Calculated properties

- O6RuTaV in P4_2nm: LC-ωPBE (remark: doubtful) calculated smallest direct gap 6.601 eV, largest spin moment on one atom 0.935 μB
- LaAu in Cmcm: GGA-PBEsol phonon-limited resistivity at 300 K 23.8 μΩ cm
- Ag2CdPbTe4 in I-42m: HSEsol density of states within about 0.2 eV of the Fermi level 0.044 states/eV per atom, shear modulus (Hill average) 13.82 GPa, Young's modulus (Hill average) 37.51 GPa, elastic constant C11 55.04 GPa, elastic constant C12 38.79 GPa, elastic constant C13 38.24 GPa
- CoNiZn2 in I4/mmm: MACE-MPA-0 (machine-learned potential) highest zone-centre vibration of the computed cell 246.6 cm⁻¹
- Fe4RuTa in F-43m: AM05 density of states within about 0.2 eV of the Fermi level 1.383 states/eV per atom, spin polarisation near the Fermi level -21.01 %, largest spin moment on one atom 1.851 μB
- BrCl3PdTl2 in Amm2, under uniaxial strain of +1.6% in the [001] direction: r²SCAN (remark: without LO-TO splitting) highest zone-center phonon 313 cm⁻¹
- S2TeZn3 in I-4m2: TASK electron effective mass 0.22 electron masses
- NaIn3P2Te2 in P-4m2, -3% biaxial strain in the (001) plane: LDA volume 29.3 Å³ per atom
- Hf2S2Se4Ti in P-3m1: rVV10 bulk modulus 37 GPa
- BaO6Ta2 in C2/m: r²SCAN electron effective mass 1.11 electron masses
- Au2ClCs3HRb in Pm: GGA-PBEsol mean electronic relative permittivity 3.478, long-wavelength refractive index (mean over directions) 1.865
- Br2ClI in C2/m, +3% (001) biaxial strain: HSE06+D3 (remark: without LO-TO splitting) highest zone-center phonon 279 cm⁻¹
- RbYRuH6 in F-43m: HSE (remark: without LO-TO splitting) highest zone-center phonon 1792 cm⁻¹
- SnSr4Te5 in I4/mmm, under uniaxial strain of -1.5% in the [001] direction: r²SCAN volume 36.3 Å³ per atom
- CuRhTe4 in P2/m, under uniaxial strain of -0.8% in the [100] direction: r²SCAN lowest optical phonon at the zone centre (negative if imaginary) 60.93 cm⁻¹
- BiO3Y in R3c: r²SCAN formation energy -2.54 eV per atom